| Compound | System | Functional | Remark | Result |
|---|---|---|---|---|
| a-Y<sub>2</sub>O<sub>3</sub> | substitutional S on the O site, average over sites | hybrid DFT (HSE06) | this method failed its lab check; a learned potential made the glass; the carrier often lies away from the defect | transition level above valence band (0/-1) 4.79 eV; transition level below conduction band (0/-1) 0.36 eV |
| a-Al<sub>2</sub>O<sub>3</sub> | substitutional Ni on the Al site, average over sites | hybrid DFT (HSE06) | this method failed its lab check; a learned potential made the glass | transition level above valence band (+1/0) 0.53 eV; transition level below conduction band (+1/0) 4.93 eV; transition level above valence band (0/-1) 1.58 eV; transition level below conduction band (0/-1) 3.88 eV; transition level above valence band (-1/-2) 5.28 eV; transition level below conduction band (-1/-2) 0.18 eV |